Calculated properties

| Formula | Space group | System | Method | Result |
|---|---|---|---|---|
| HgZn₂Co₃Zr₃ | No. 38 | -4.5% (001) biaxial strain | r2SCAN meta-GGA | net magnetization 0.22 μ_B/atom |
| NiLiC₂O₆ | No. 148 | - | DFT (PBEsol) | lowest zone-center optical phonon frequency (negative if imaginary) -186.9 cm-1 |
| TaNb3N4 | C2/m | - | r2SCAN meta-GGA | density 10.05 g cm⁻³; mean distance to the closest neighbouring atom 2.203 Å; unit cell dimension a 10.28 Å; b-axis lattice constant 5.929 Å; c-axis lattice parameter 7.595 Å; β (conventional cell) 132.6 ° |
| CoCu₂Cl₄ | No. 121 | - | mTASK | net magnetization 0.43 μ_B/atom |